Simulation summary

formula & symmetry & system & experimental value & theory & remark & result \\
\hline
Sn2Pb5Si & P3m1 & - & - & HSE06 & - & enthalpy of formation 0.29 eV per atom \\
MgTiCuPt & F-43m & - & - & OFR2 & - & V/N 14.8 Å³ per atom \\
ZrSe2 & P6_3mc & cell parameters taken from TiSe2 & - & r²SCAN+rVV10 & - & nearest-neighbor distance averaged over all atoms 2.637 angstrom; ⟨d⟩ from the Zr site to its 6 NNs 2.638 angstrom \\
PNO2F6 & C2/m & at 1 gigapascals & - & HSE06+D3 & - & V/N 11.6 Å³ per atom \\
TlInZnSiTe4 & I222 & +1% uniaxial strain along [100] & - & r2SCAN & - & V/N 31.1 Å³ per atom \\
rock-salt SrO & Fm-3m & +2.25% uniaxial strain along [001], other dimensions held & unstrained SrO (NaCl type, Fm-3m): smallest direct gap = 5.79 eV (single crystal, 2 K, direct gap at X point) & r2SCAN & - & calculated lowest direct bandgap 3.816 eV \\
Cu2CrS4 & I-42m & - & - & r²SCAN+rVV10 & - & lowest q = 0 optical phonon frequency ν_opt (minus sign if imaginary) 98.70 cm⁻¹ \\
In5Ga2As3P4 & R3m & - & - & PET-MAD-S 1.6 (machine-learned potential) & - & enthalpy of formation -0.38 eV per atom \\
La5YAu4Hg2 & I4mm & - & - & PET-OMat-S (machine-learned potential) & - & lowest q = 0 optical phonon frequency ν_opt (minus sign if imaginary) 20.66 cm⁻¹ \\
ordered Ga0.8Al0.2As0.6Sb0.4 & R3m & (10-10) biaxial strain, ε = +1.2% & - & PET-OMAD-S+D3(BJ) (machine-learned potential) & without LO-TO splitting & top zone-centre optical mode 358 cm⁻¹ \\
Ga7N3Sb3As & P1 & - & - & PBEsol & - & mean density of states in a window of roughly ±0.4 eV centred on EF 0.133 states/eV per atom; energy relative to the composition-weighted average of Ga7N3As4 and Ga7N3Sb4 in their R3 forms 11.75 meV/atom \\
NbTa3 & P4/mmm & - & - & LDA & - & mean density of states in a window of roughly ±0.2 eV centred on EF 1.362 states/eV per atom; mean Fermi speed 5.263 10⁵ m/s; Hill-averaged shear modulus GH 60.89 GPa; Hill-averaged Young's modulus 166.6 GPa; elastic stiffness coefficient c11 288.4 GPa; elastic stiffness coefficient c12 175.5 GPa \\
Ta2CSb & P63/mmc & - & - & SevenNet-0 (machine-learned potential) & without LO-TO splitting & top zone-centre optical mode 480 cm⁻¹ \\
Cs2NaTaSe4 & I-42m & - & - & r2SCAN & - & low-frequency dielectric constant 7.5 \\
Pt4Ag6LiAu & I4/mmm & - & - & PBEsol & - & Hill-averaged shear modulus GH 45.56 GPa; Hill-averaged Young's modulus 124.4 GPa; elastic stiffness coefficient c11 191.3 GPa; elastic stiffness coefficient c12 147.1 GPa; elastic stiffness coefficient c13 131.0 GPa; elastic stiffness coefficient c33 185.0 GPa \\
Pt3Pd3Ag3InGa2 & Cmm2 & - & - & PET-MAD-S 1.6 (machine-learned potential) & - & incompressibility 134 GPa \\
CsNa2LaI6 & R3 & - & - & PBEsol & without LO-TO splitting & top zone-centre optical mode 153 cm⁻¹ \\
D022 VPd3 & - & under +4.5% shear between [100] and [001] & - & GAM & - & net spin moment 0.47 μB per atom \\
La2Co2AlSi & P4mm & - & - & r2SCAN & - & V/N 20.7 Å³ per atom \\
BeZnCd2Se4 & P-42m & - & - & PBEsol & doubtful & low-frequency dielectric constant 10.4 \\
Ti3NbGa2N2 & P3m1 & - & - & HSE06 & - & enthalpy of formation -1.19 eV per atom \\
ordered Ga0.75Al0.25Sb0.25As0.75 & Pmm2 & - & - & revM06 & - & calculated lowest direct bandgap 2.417 eV \\
TiIrCu & Cmcm & at 5 gigapascals & - & r2SCAN & without LO-TO splitting & top zone-centre optical mode 304 cm⁻¹ \\
Ca2AgAs & Fm-3m & - & - & PET-MAD-S 1.6 (machine-learned potential) & - & enthalpy of formation -0.79 eV per atom \\